{"compound": "gaseous OsO3⁺", "system": "doublet, cation of: osmium trioxide", "method": "ωB97X-D3(BJ)", "Os–O interatomic distance (central atom to ligand) [angstrom]": 1.662, "bond angle ∠(O–Os–O) [deg]": 114}
{"compound": "titanium mononitride", "space_group": "Fm-3m", "system": "in shear on (111) along [-1-12], other stresses relaxed", "method": "r2SCAN", "remark": "past the first instability in r2SCAN", "minimum acoustic wave modulus ρv_min² (17.5% shear strain) [GPa]": 73.6, "minimum acoustic wave modulus ρv_min² (21% shear strain) [GPa]": 36.2}
{"compound": "clean (0001) facet of Ru", "system": "reaction MeSH → CH3S* + H* (by C-H scission; MeSH = methanethiol), 1.01 nm² cell", "method": "RPBE//r2SCAN+rVV10", "remark": "r2SCAN+rVV10 missed its lab check on barriers", "surface reaction barrier starting from the adsorbed state [eV]": 0.82, "TS energy relative to separated reactants [eV]": 0.11}
{"compound": "adsorbed MoCl5 on TMS-capped α-cristobalite SiO2(101), 2.4 O-TMS/nm² and 2.4 OH/nm²", "system": "coverage 0.61 per nm², intact", "method": "r2SCAN+rVV10", "remark": "distant slab atoms move, so it may depend on the cell's size; one of several forms of this termination", "adsorption-induced deformation energy of the surface [eV]": 0.72, "adsorbate deformation energy [eV]": 0.40, "E_int between the deformed adsorbate and surface [eV]": -1.93, "E_ads,nl (nonlocal dispersion part of the adsorption energy) [eV]": -0.77, "change in zero-point energy upon adsorption [eV]": 0.03, "harmonic wavenumber of the highest-frequency adsorbate mode [cm-1]": 415}
{"compound": "wurtzite Al0.75Sc0.25N in which Ca replaces 18.8% of the cations and 6.25% of the N sites are left vacant for charge compensation", "system": "stress-free, one quasi-random Al27Sc12Ca9N45 cell", "method": "HSE06 on r2SCAN+rVV10 geometries", "remark": "this method missed its lab check", "theoretical bandgap energy (counting any defect levels) [eV]": 2.22}
{"compound": "(2×1)-reconstructed Si(001) slab with the remaining surface sites capped by Cl atoms", "system": "reaction Ge2H6(g) → Ge2H5* + H* (dissociative adsorption) at the two atoms of one dimer (bare Si and bare Si), 2.36 nm² cell", "method": "transition-state theory on HSE06-D3(BJ)//r2SCAN+rVV10 with a ωB97M-V cluster correction", "remark": "r2SCAN+rVV10 missed its lab check on barriers", "log10 of the barrier-crossing rate in s⁻¹ per vacant site from the gas phase at 400 °C and 1 Torr": 4.5, "log10 of the barrier-crossing rate in s⁻¹ per vacant site from the gas phase at 600 °C and 1 Torr": 3.9, "log10 of the barrier-crossing rate in s⁻¹ per vacant site from the gas phase at 800 °C and 1 Torr": 3.6, "log10 of the barrier-crossing rate in s⁻¹ per vacant site from the gas phase at 1000 °C and 1 Torr": 3.4, "log10 of the first-order rate constant in s⁻¹ for barrier crossing from the adsorbed state at 400 °C": 9.9, "log10 of the first-order rate constant in s⁻¹ for barrier crossing from the adsorbed state at 600 °C": 10.6}
{"compound": "As on In's site in free-standing monolayer InSe", "method": "rev-vdW-DF2", "remark": "such values missed their lab check", "(2+/+) defect level above the top of the valence band [eV]": -0.30, "(2+/+) defect level below the bottom of the conduction band [eV]": 1.76, "(+2/+1) charge transition level relative to the vacuum level [eV]": -6.46, "(−/2−) defect level above the top of the valence band [eV]": 2.35, "(−/2−) defect level below the bottom of the conduction band [eV]": -0.89, "(-1/-2) charge transition level relative to the vacuum level [eV]": -3.81}
{"compound": "BHOC(CH3)(CHC(CH3)(O))* → BH* + acac* on Ir(111)", "system": "acac: acetylacetonate", "method": "r2SCAN+rVV10//rev-vdW-DF2", "remark": "not checked against measurements", "reaction energy at infinite separation of the adsorbed species [eV]": -0.02}
{"compound": "gaseous 4-CF3C6H4NH2⁺", "system": "doublet, cation of: 4-(trifluoromethyl)aniline", "method": "ωB97X-D3(BJ)", "spin population (Hirshfeld) of the NH2 moiety": 0.30, "lowest Hirshfeld spin population on one C atom that bears no H": 0.02, "highest Hirshfeld spin population on one C atom that bears no H": 0.28, "lowest Hirshfeld spin population among the CH groups": -0.05, "highest Hirshfeld spin population on one CH group": 0.19, "Hirshfeld spin density on each fluorine atom": 0.01}
{"compound": "cleavage of the IrHCl–Cl bond in gas-phase IrHCl2", "method": "PBE0-D3(BJ)//ωB97X-D3(BJ)", "remark": "not checked against measurements", "BDE at 0 K [eV]": 3.86}
{"compound": "amorphous In-Ga-Zn oxide (In:Ga:Zn = 4:2:3)", "system": "O atom (bonded to 3 In and 1 Zn at 1.94 to 2.35 Å), defect-free, quenched sample 6", "method": "HSE06 on r2SCAN geometries", "remark": "such values missed their lab check; a learned potential made the glass", "¹⁷O NMR quadrupolar coupling parameter C_Q [MHz]": 1.07}
{"compound": "reaction of [SiO2(OH)2]²⁻ with C3H6O3 in water to give [SiO(C3H4O3)(OH)2]²⁻ and H2O", "system": "ligand, in any protonation state: L-lactate", "method": "ωB97M-V/SMD//B3LYP-D4 with no outer waters", "remark": "not checked against measurements, and ωB97M-V/SMD's mean absolute error on binding constants is 8.1 log units", "log K at 25 °C": 14.3, "standard Gibbs free energy of reaction at 25 °C [kJ/mol]": -81.9}